DFT results

[PET-OMat-S (machine-learned potential)] ScTiRu (Pmmm): formation energy = -0.37 eV/atom
[HSE06+D3(BJ)] C14H14N4S6 (P-1): volume = 11.5 Å³/atom